{"compound": "β-Si3N4(0001) surface with 6.0 OH groups and 6.0 NH groups per nm²", "system": "etch step (*N)2Si(OH)2 + H2O(g) → (*N)Si(OH)3 + *NH (H2O breaking the Si-N back bond; once the site has reacted with 1 H2O; the site also has a dative bond to *NH2), 1.50 nm² cell", "method": "HSE06-D3(BJ)//r2SCAN+rVV10 with a ωB97M-V cluster correction", "remark": "not checked against measurements; the surface is metastable, as it has a lower form", "energy change on adsorption of the intact reactant (negative if bound) [eV]": -0.71}
{"compound": "tetragonal Ta4N5", "space_group": "I4/m, No. 87", "system": "migration of the Ca interstitial", "method": "optB86b-vdW on r2SCAN geometries", "remark": "not checked against measurements", "3D migration barrier [eV]": 5.40, "solution energy at the highest saddle point, relative to bulk Ca [eV]": 5.30}
{"compound": "hydroxylated monoclinic HfO2(001), with 7.6 bridging OH per nm²", "system": "C atom (in C8H26N4Zr; bonded to 3 H and N; one of 8 alike) of reacted Zr(NMe2)4 (turned into C8H26N4Zr (with H2 from the slab, on O)), coverage 0.95 per nm²", "method": "r2SCAN ΔSCF on r2SCAN+rVV10 geometries", "remark": "its lab check passed, but had no case like this; other products may be lower", "C 1s core-level binding energy (CLBE, from the surface's pre-adsorption vacuum level, aligned to one measured peak) [eV]": 291.28}
{"compound": "initially clean buckled-dimer Si(100)-p(2×2) with 13.5 F atoms added per nm²", "system": "one impact of a neutral 75 eV Ar atom, incident along the normal, aimed at a point 0.1 Å from the middle of the widest gap between the top atoms, on a line that passes 1.44 Å from F 0.5 Å below the top and 0.89 Å from Si 3.5 Å below the top, slab at 0 K", "method": "RPBE on r2SCAN geometries", "remark": "not checked against measurements; the slab is thin for this impact; one trajectory, not a mean", "post-impact energy change, relaxed slab holding the Ar plus departed species at rest, referenced to the pristine slab plus free projectile [eV]": 9.68}
{"compound": "GaN(0001) surface with 3/4 of the topmost Ga atoms terminated by NH2 and the remaining 1/4 by NH3", "system": "C atom (in C2H3O2, which has no bond to the surface; bonded to 3 H and C) of reacted acetic acid (split into C2H3O2 (with no bond to the surface) and H (on N)), coverage 0.95 per nm²", "method": "r2SCAN on r2SCAN+rVV10 geometries", "remark": "the slab has an unscreened polarization field; other products may be lower", "net Bader charge of the carbon atom in the ground state [e]": 0.02, "atoms-in-molecules (AIM) charge on C with the core vacancy present and its charge counted [e]": -1.07, "Bader electron gain ΔN of the adsorbate in response to core ionization (overestimates the transferred charge)": 0.09}
{"compound": "Ti vacancy in a stack of monoclinic HfO2(010) between TiN(001) electrodes with 7.5 more O per nm²", "system": "in the electrode's outer plane at interface 1, at a site bonded to 5 N + 1 O, 9.4×10¹³ per cm²", "method": "LAK", "remark": "one site in one model; includes another atom's leaving its site; includes a wider rearrangement of the stack; not checked against measurements", "formation energy at the electrode Fermi level, referenced to hcp Ti [eV]": 3.70}
{"compound": "AlHCl2 adsorbed on the ZrAl3(110) surface, D0₂₃ structure, Al-terminated", "method": "rev-vdW-DF2", "remark": "this method missed its lab check on binding energies", "Gibbs adsorption energy within the harmonic approximation at 200 °C and 10 Pa [eV]": -0.86, "Gibbs adsorption energy within the harmonic approximation at 300 °C and 10 Pa [eV]": -0.60, "Gibbs adsorption energy within the harmonic approximation at 400 °C and 10 Pa [eV]": -0.35}
{"compound": "tetragonal tantalum arsenide (TaAs)", "space_group": "I4_1md, No. 109", "system": "free-standing [110] NW (diameter 1.62 nm), 58 atoms per repeat, as Ta29As29", "method": "PBEsol on rescaled r2SCAN geometries", "remark": "partly reconstructed from the ideal cut; a lower structure may have been missed", "g(E_F), electronic density of states per atom at the Fermi level [states/(eV atom)]": 0.432}
{"compound": "fluorinated bixbyite In2O3(111), with 3.4 F per nm²", "system": "ligand transfer F* + SiCl2(CH3)2 → Cl* + SiFCl(CH3)2, which hands Cl to a top In atom (originally bonded to 3 O and 3 F), 1.78 nm² cell", "method": "HSE06-D3(BJ)//r2SCAN+rVV10", "remark": "r2SCAN+rVV10 missed its lab check on barriers; the reagent may bind far more strongly at the surface's O", "forward activation barrier starting from the adsorbed reactant [eV]": 0.79}
{"compound": "cubic boron arsenide (BAs)", "space_group": "F-43m, No. 216", "system": "cadmium on the boron sublattice at the As-core 30° Shockley partial dislocation, Burgers vector 1/6⟨112⟩, line along ⟨110⟩, glide plane (111), core structure: glide set, with its core atoms paired along the line, one defect per 13.5 Å of line", "method": "dielectric-dependent r2SCAN hybrid on r2SCAN geometries", "remark": "the same calculation in r2SCAN missed its lab check in Si; includes the potential of a charged line, which depends on the cell", "binding energy to the dislocation in charge state -1 (positive = attractive) [eV]": 1.65}
{"compound": "adsorption system SiH3OC(CH3)(CHC(CH3)(O)) on iridium (100)", "method": "detailed balance with unit sticking on optB88-vdW//rev-vdW-DF2", "remark": "the same calculation in rev-vdW-DF2 missed its lab check on binding energies; a lower, chelated state may have been missed", "base-10 logarithm of the desorption rate constant in s⁻¹ at 200 °C": -2.5, "base-10 logarithm of the desorption rate constant in s⁻¹ at 300 °C": 1.4, "base-10 logarithm of the desorption rate constant in s⁻¹ at 400 °C": 4.0}
{"compound": "HfSiO4", "space_group": "I41/amd", "system": "F on O's site next to Ti on Hf's site, charge -1, spin 1, about Cs symmetry, nucleus: O with 1 Si at 1.60 Å, 1 Hf at 2.17 Å and 1 Ti at 2.19 Å, 2.19 Å from the atom with the most spin, mean of 2 alike", "method": "PBEsol on HSE06 geometries", "isotropic part of the ¹⁷O hyperfine tensor [MHz]": 4.80, "electron–nuclear dipolar coupling constant T for ¹⁷O (A∥ = A_iso + 2T) [MHz]": 0.37, "electric quadrupole interaction constant eQV_zz/h of O-17 [MHz]": -2.51, "spin density integrated over the atom's Voronoi cell [electrons]": 0.025}